DFT results

Calculations on Al(CH<sub>3</sub>CH(CH<sub>2</sub>)CH<sub>3</sub>)Cl on the Al-terminated Al<sub>3</sub>Ta(110) surface with rev-vdW-DF2 yield a shortest interfacial Al–Ta bond, adsorbate Al to surface Ta of 2.69 angstrom, a shortest Al-Al bond length at the adsorbate/surface interface of 2.85 angstrom, a shortest interfacial Cl–Al bond, adsorbate Cl to surface Al of 2.43 angstrom, an intramolecular Al–C bond length of the adsorbed species of 1.99 angstrom, a length of the longest C-C bond within the adsorbed species of 1.54 angstrom and an intramolecular Al–Cl bond length of the adsorbed species of 2.34 angstrom.